Computed values

DFT-PBEsol run on MnFeCo2Pb2 (Pmc21), on the lattice of MnFeCo2Ge2 finished: net moment = 0.9 μB/atom
TASK run on LaFeC2 (Cc) finished: net moment = 0.4 μB/atom
DFT-PBEsol run on Co8NiAg (P3m1) finished: net moment = 1.4 μB/atom
DFT-HSE06 run on Mn2Sb3 (R-3c) finished: net moment = 1.2 μB/atom